Computed values

compound  symmetry  case  method  remark  net spin moment of the cell [μB]  largest spin moment on one atom [μB]
pyrite-type GeN2  Pa-3  Mg substituting for Ge, 25% Mg  TASK  doubtful: the moment doesn't fit the electron count, so bands are partly filled on this k-mesh  1.754  0.120